Computed values

formula	space group	functional	cell volume per atom [Å³/atom]
cubic CdSrCrSnO6	F-43m	DFT-PBEsol	11.9